DFT results

| crystal | space group | case | theory | remark | result |
|---|---|---|---|---|---|
| Bi2WO6 | Aea2 | vacancy-mediated O self-diffusion, ion charge: -2, path: the easiest | HSE06 on a learned potential's paths | - | migration energy barrier 0.40 eV |
| SiC | - | Br migration by the interstitial mechanism, 3C, charge +1 | CCSD(T) embedded in RPA+ | r2SCAN's barrier changed by -0.31 eV from the smaller supercell to the larger, so it may not be converged in the cell's size; In r2SCAN a form with the displaced host atom further from the guest, or the host further rearranged, lies up to 0.4 eV below the lowest compact form; The region's orbitals weren't clearly set apart from the rest in both structures, so the two regions may not be alike; this method missed its lab check | E_mig for diffusion in three dimensions 1.51 eV |
| zinc-blende BN | F-43m | diffusion of interstitial Ge, +2 charge state | DFT-r2SCAN | - | barrier to long-range migration in three dimensions 4.93 eV |
| α-quartz GeO2 | P3121 | diffusion of interstitial Si, neutral | DFT-HSE06 | r2SCAN's barrier changed by +0.45 eV from the smaller supercell to the larger, so it may not be converged in the cell's size; In r2SCAN a form with the displaced host atom further from the guest, or the host further rearranged, lies up to 0.1 eV below the lowest compact form; At the highest saddle the closed shell isn't the lowest electronic state | barrier to long-range migration in three dimensions 3.63 eV |
| hexagonal La2O3 | P-3m1 | diffusion of interstitial P, +5 charge state | DFT-HSE06 | The lowest form's or the saddle's largest moves, in the smaller cell and then in HSE06, add up to over 0.8 Å, so HSE06's value is less sure | migration energy for two-dimensional diffusion in the (0 0 1) plane 2.56 eV |
| orthorhombic YF3 | Pnma | diffusion of interstitial Ag, neutral, unpaired electrons: 1 | DFT-HSE06 | - | Em along [0 1 0] 0.53 eV |
| bixbyite In2O3 | - | diffusion of interstitial Ni, +2 charge state, unpaired electrons: 2 | RPA+ on HSE06's orbitals | this method missed its lab check | E_mig for diffusion in three dimensions 1.30 eV |
| α-Sn | Fd-3m | Sn migration by the vacancy mechanism, path: the easiest | r2SCAN on a learned potential's paths | - | migration energy barrier 0.09 eV |